Simulation summary

| formula | space group | system | functional | remark | result |
|---|---|---|---|---|---|
| Hg₂Na | P6/mmm | r2SCAN lattice parameters and atomic positions | LAK | the lattice has imaginary phonons at 295 K in one or more functionals | ρλ along the a axis at constant λ 15.3 ×10⁻¹⁶ Ω m²; (ρ₀λ)_c, constant mean free path 11.0 ×10⁻¹⁶ Ω m²; resistivity-mean free path product ρλ in the constant-λ approximation (from the orientationally averaged conductivity) 13.5 ×10⁻¹⁶ Ω m² |
| GaHf₂ | I4/mcm | r2SCAN lattice parameters and atomic positions | DFT-PBEsol | - | ρλ along the a axis at constant λ 14.9 ×10⁻¹⁶ Ω m²; (ρ₀λ)_c, constant mean free path 8.31 ×10⁻¹⁶ Ω m²; resistivity-mean free path product ρλ in the constant-λ approximation (from the orientationally averaged conductivity) 11.8 ×10⁻¹⁶ Ω m² |
| As₄Ta₅ | I4/m | r2SCAN lattice parameters and atomic positions | DFT-HSE06 | - | ρλ along the a axis at constant λ 45.0 ×10⁻¹⁶ Ω m²; (ρ₀λ)_c, constant mean free path 19.8 ×10⁻¹⁶ Ω m²; resistivity-mean free path product ρλ in the constant-λ approximation (from the orientationally averaged conductivity) 31.6 ×10⁻¹⁶ Ω m² |
| Li₂MgTl | Fm-3m | r2SCAN lattice parameters and atomic positions | r2SCAN with spin–orbit coupling | - | ρ₀ × λ, isotropic constant electron mean free path 12.4 ×10⁻¹⁶ Ω m² |
| Nb7B6C3 | Cmmm | r2SCAN structure, axes a < c < b | LAK | - | ρλ along the a axis at constant λ 19.8 ×10⁻¹⁶ Ω m²; resistivity–mean free path product for transport along b, constant-λ approximation 50.1 ×10⁻¹⁶ Ω m²; (ρ₀λ)_c, constant mean free path 20.6 ×10⁻¹⁶ Ω m²; resistivity-mean free path product ρλ in the constant-λ approximation (from the orientationally averaged conductivity) 25.2 ×10⁻¹⁶ Ω m² |
| Be₂Ta₃ | P4/mbm | - | DFT-r2SCAN | not checked against measurements; the phonons aren't converged | ρλ along the a axis at constant λ 11.7 ×10⁻¹⁶ Ω m²; (ρ₀λ)_c, constant mean free path 6.91 ×10⁻¹⁶ Ω m²; (ρ₀λ)_avg, average over transport directions, constant mean free path 9.50 ×10⁻¹⁶ Ω m² |
| B₃CoMo₃ | Cmcm | r2SCAN-relaxed structure, a < b < c | DFT-r2SCAN | - | ρλ along the a axis at constant λ 14.3 ×10⁻¹⁶ Ω m²; resistivity–mean free path product for transport along b, constant-λ approximation 22.1 ×10⁻¹⁶ Ω m²; (ρ₀λ)_c, constant mean free path 13.1 ×10⁻¹⁶ Ω m²; resistivity-mean free path product ρλ in the constant-λ approximation (from the orientationally averaged conductivity) 15.6 ×10⁻¹⁶ Ω m² |
| CaAu2Si2 | I4/mmm | r2SCAN structure | r2SCAN with spin–orbit coupling | - | ρλ along the a axis at constant λ 16.3 ×10⁻¹⁶ Ω m²; (ρ₀λ)_c, constant mean free path 13.5 ×10⁻¹⁶ Ω m²; resistivity-mean free path product ρλ in the constant-λ approximation (from the orientationally averaged conductivity) 15.2 ×10⁻¹⁶ Ω m² |
| AlB2-type yttrium diboride | P6/mmm | r2SCAN lattice parameters and atomic positions | r2SCAN with spin–orbit coupling | - | ρλ along the a axis at constant λ 11.2 ×10⁻¹⁶ Ω m²; (ρ₀λ)_c, constant mean free path 15.1 ×10⁻¹⁶ Ω m²; resistivity-mean free path product ρλ in the constant-λ approximation (from the orientationally averaged conductivity) 12.2 ×10⁻¹⁶ Ω m² |
| Ge₃LaRh | I4mm | r2SCAN lattice parameters and atomic positions | r2SCAN with spin–orbit coupling | - | ρλ along the a axis at constant λ 21.0 ×10⁻¹⁶ Ω m²; (ρ₀λ)_c, constant mean free path 17.7 ×10⁻¹⁶ Ω m²; resistivity-mean free path product ρλ in the constant-λ approximation (from the orientationally averaged conductivity) 19.8 ×10⁻¹⁶ Ω m² |
| NbPtSi | Pnma | r2SCAN-optimized geometry with lattice parameters b < a < c | LAK | - | ρλ along the a axis at constant λ 26.4 ×10⁻¹⁶ Ω m²; resistivity–mean free path product for transport along b, constant-λ approximation 17.9 ×10⁻¹⁶ Ω m²; (ρ₀λ)_c, constant mean free path 17.9 ×10⁻¹⁶ Ω m²; resistivity-mean free path product ρλ in the constant-λ approximation (from the orientationally averaged conductivity) 20.0 ×10⁻¹⁶ Ω m² |
| Al₂Si₂Sr | P-3m1 | r2SCAN lattice parameters and atomic positions | r2SCAN with spin–orbit coupling | - | ρλ along the a axis at constant λ 113 ×10⁻¹⁶ Ω m²; (ρ₀λ)_c, constant mean free path 311 ×10⁻¹⁶ Ω m²; resistivity-mean free path product ρλ in the constant-λ approximation (from the orientationally averaged conductivity) 144 ×10⁻¹⁶ Ω m² |
| HfRhSn | P-62c | r2SCAN lattice parameters and atomic positions | DFT-HSE06 | - | ρλ along the a axis at constant λ 85.6 ×10⁻¹⁶ Ω m²; (ρ₀λ)_c, constant mean free path 17.9 ×10⁻¹⁶ Ω m²; resistivity-mean free path product ρλ in the constant-λ approximation (from the orientationally averaged conductivity) 37.8 ×10⁻¹⁶ Ω m² |
| BaAuSn3 | I4mm | r2SCAN structure | LAK | - | ρλ along the a axis at constant λ 19.4 ×10⁻¹⁶ Ω m²; (ρ₀λ)_c, constant mean free path 84.3 ×10⁻¹⁶ Ω m²; resistivity-mean free path product ρλ in the constant-λ approximation (from the orientationally averaged conductivity) 26.1 ×10⁻¹⁶ Ω m² |
| In₂Li₃ | R-3m | r2SCAN lattice parameters and atomic positions | DFT-PBEsol | - | ρλ along the a axis at constant λ 15.3 ×10⁻¹⁶ Ω m²; (ρ₀λ)_c, constant mean free path 21.8 ×10⁻¹⁶ Ω m²; resistivity-mean free path product ρλ in the constant-λ approximation (from the orientationally averaged conductivity) 17.0 ×10⁻¹⁶ Ω m² |
| L10 NiZn | - | - | TASK | not checked against measurements | ρλ along the a axis at constant λ 13.4 ×10⁻¹⁶ Ω m²; (ρ₀λ)_c, constant mean free path 6.30 ×10⁻¹⁶ Ω m²; (ρ₀λ)_avg, average over transport directions, constant mean free path 9.76 ×10⁻¹⁶ Ω m² |
| GeNi₂P | Pbcm | r2SCAN-optimized geometry, lattice parameters a > b > c | DFT-r2SCAN | - | ρλ along the a axis at constant λ 12.6 ×10⁻¹⁶ Ω m²; resistivity–mean free path product for transport along b, constant-λ approximation 9.29 ×10⁻¹⁶ Ω m²; (ρ₀λ)_c, constant mean free path 9.68 ×10⁻¹⁶ Ω m²; resistivity-mean free path product ρλ in the constant-λ approximation (from the orientationally averaged conductivity) 10.3 ×10⁻¹⁶ Ω m² |
| La2Zn3Ge6 | Cmcm | r2SCAN structure, axes c < a < b | LAK | - | ρλ along the a axis at constant λ 37.7 ×10⁻¹⁶ Ω m²; resistivity–mean free path product for transport along b, constant-λ approximation 97.8 ×10⁻¹⁶ Ω m²; (ρ₀λ)_c, constant mean free path 38.9 ×10⁻¹⁶ Ω m²; resistivity-mean free path product ρλ in the constant-λ approximation (from the orientationally averaged conductivity) 48.0 ×10⁻¹⁶ Ω m² |
| In₉Ni₁₃ | C2/m | r2SCAN-relaxed structure, b < c < a | DFT-PBEsol | - | resistivity-mean free path product ρλ in the constant-λ approximation (from the orientationally averaged conductivity) 16.6 ×10⁻¹⁶ Ω m² |
| B20 cobalt monosilicide | P2₁3 | r2SCAN lattice parameters and atomic positions | DFT-r2SCAN | - | ρ₀ × λ, isotropic constant electron mean free path 114 ×10⁻¹⁶ Ω m² |
| Zr4Al3 | P6/mmm | r2SCAN structure | r2SCAN with spin–orbit coupling | - | ρλ along the a axis at constant λ 21.9 ×10⁻¹⁶ Ω m²; (ρ₀λ)_c, constant mean free path 12.2 ×10⁻¹⁶ Ω m²; resistivity-mean free path product ρλ in the constant-λ approximation (from the orientationally averaged conductivity) 17.3 ×10⁻¹⁶ Ω m² |
| Ge₃Ti₅ | P6₃/mcm | r2SCAN lattice parameters and atomic positions | DFT-PBEsol | - | ρλ along the a axis at constant λ 28.6 ×10⁻¹⁶ Ω m²; (ρ₀λ)_c, constant mean free path 16.7 ×10⁻¹⁶ Ω m²; resistivity-mean free path product ρλ in the constant-λ approximation (from the orientationally averaged conductivity) 23.2 ×10⁻¹⁶ Ω m² |
| Ge₂Ni₂Y | I4/mmm | r2SCAN lattice parameters and atomic positions | LAK | - | ρλ along the a axis at constant λ 12.3 ×10⁻¹⁶ Ω m²; (ρ₀λ)_c, constant mean free path 9.42 ×10⁻¹⁶ Ω m²; resistivity-mean free path product ρλ in the constant-λ approximation (from the orientationally averaged conductivity) 11.2 ×10⁻¹⁶ Ω m² |
| As₄Ba₃Cd₂ | C2/m | r2SCAN-relaxed structure, b < c < a | DFT-r2SCAN | without dispersion, so weakly bound layers or chains may lie too far apart; its Fermi surface is small, so slight doping could change this greatly; it has a gap, or nearly one, in some functional, so may be no metal | resistivity-mean free path product ρλ in the constant-λ approximation (from the orientationally averaged conductivity) 264 ×10⁻¹⁶ Ω m² |